## Bi segregated at the Σ5 (210)[001] symmetric tilt grain boundary in fcc Al, area per solute atom of 0.89 nm²
DFT (r2SCAN) results
remark: this method missed its lab check
solute segregation energy to the lowest-energy site from a substitutional site in bulk Al (negative if bound): -1.40 eV